DFT results

With rev-vdW-DF2, we obtain for SiH2Cl2* → SiHCl2* + H* on the Ni-terminated δ-Ni2Si(100) surface (b < a < c setting) with 13.4 Si/nm² preadsorbed (cell cross-section 1.05 nm^2) (remark: not checked against measurements; the surface itself rearranges) a reaction energy with each species adsorbed separately of -1.34 eV.
With rev-vdW-DF2, we obtain for AlH2* → AlH* + H* on the Al-terminated NiAl(100) surface (remark: this method puts whole depositions too far uphill) a reaction energy with each species adsorbed separately of -0.29 eV.
With HSE06-D3(BJ)//r2SCAN+rVV10, we obtain for the reaction SiH2Cl* → SiH2* + Cl* (decomposition of an adsorbed fragment; the group's Cl moves to a surface Si atom that is three or more bonds from its site, and its Si atom bonds to a surface Si atom that is two bonds from its site) at the two atoms of one dimer (Si-SiH2Cl and Si-Cl) on otherwise clean Si(001)-2×1 with one C atom in the nearest top site of the same kind that isn't bonded to the site (periodic surface cell, 2.36 nm²) (remark: not checked against measurements; the reference surface relaxed to a lower form) a reaction energy for forming the product at the most favorable site found of -0.60 eV.
With rev-vdW-DF2 on r2SCAN+rVV10 geometries, we obtain for the reaction Nb-O + CH3OH → Nb-OCH3 + H-O of one molecule with one Nb-O bond in Nb2O5 in the amorphous state (arithmetic mean across 3 typical bonds) (remark: the same calculation in r2SCAN+rVV10 missed its lab check on reaction energies; a learned potential made the glass; the search is unsure in glasses with a metal; at some sites the attacked bond doesn't fully break; the search may have missed a lower form; at some sites it includes a lasting rearrangement of the glass) an overall reaction energy from the free gas molecule and guest-free glass to the product (negative if downhill) of 0.40 eV.
With rev-vdW-DF2//r2SCAN+rVV10, we obtain for the reaction AlMe3 → AlMe2* + Me* (dissociative adsorption) on W(110)-(2×1)-O surface (0.5 ML, threefold hollow sites) (periodic surface cell, 1.13 nm²) (remark: not checked against measurements) a product energy referenced to the separated reactants of -2.09 eV and an energy of the product at the best site found, relative to the separated reactants of -2.13 eV.
Calculations on the reaction cyclo[C(O)CCH2CHCHCCHCH]* → cyclo[C(O)CCHCHCHCCHCH]* + H* on Rh(100) with r2SCAN+rVV10//rev-vdW-DF2 (remark: not checked against measurements) yield a reaction energy with each species adsorbed separately of -0.11 eV.
Calculations on the surface reaction SiBrI2* → SiBrI* + I* over ZrSi2(021), Si-terminated, axes c < a < b with r2SCAN+rVV10//rev-vdW-DF2 (remark: not checked against measurements) yield a reaction energy with each species adsorbed separately of -1.07 eV.
With optB88-vdW//rev-vdW-DF2, we obtain for the elementary step *SiH2CH3 → *SiHCH3 + *H on the Ni/Si-terminated (010) facet of NiSi in the cell setting with b < a < c (remark: not checked against measurements; a bond is so stretched that an adsorbate may be little more than its pieces) a reaction energy with each species adsorbed separately of -0.62 eV.
Calculations on the reaction AlH(N(CH3)3)* → Al(N(CH3)3)* + H* on Al-terminated Ni2Al3(10-11) with rev-vdW-DF2 (remark: this method puts whole depositions too far uphill) yield a reaction energy with each species adsorbed separately of -0.28 eV.
With r2SCAN on r2SCAN+rVV10 geometries, we obtain for the reaction Ga-O + HBr → Ga-Br + H-O of one molecule with one Ga-O bond in Ga2O3 in the amorphous state (one scissile bond of 1.96 Å selected for a low-lying transition state, with 5 O around the target Ga and 3 Ga around the leaving O, whose other bonds are at 95° and 106° to it) (remark: the same calculation in r2SCAN+rVV10 missed its lab check on reaction energies; a learned potential made the glass; other bonds change too; the search is unsure in glasses with a metal; the molecule falls apart with no barrier; includes a lasting rearrangement of the glass) an overall reaction energy from the free gas molecule and guest-free glass to the product (negative if downhill) of -0.42 eV.
With r2SCAN+rVV10//rev-vdW-DF2, we obtain for CH3CH2I* → CH3CHI* + H* on Ir(111) with 2.5 nm⁻² of preadsorbed N,N'-dimethylacetamidinate (1.61 nm² cell, Me-amd: N,N'-dimethylacetamidinate) (remark: not checked against measurements) a reaction energy with each species adsorbed separately of -0.57 eV.
Calculations on the reaction GeH2* → Ge* + H2(g) (elimination from an adsorbed fragment; the group's H leaves with one of its own H atoms) bridging the two atoms of one dimer (Ge and Ge) on otherwise H-saturated Ge(001)(2×1) (periodic surface cell, 2.56 nm²) with RPBE//r2SCAN+rVV10 (remark: not checked against measurements; the surface rearranged as it relaxed) yield a reaction energy including product desorption of 0.28 eV, a ΔE_r to the adsorbed product state, prior to desorption of 0.30 eV and a ΔE_des of the gaseous product of -0.01 eV.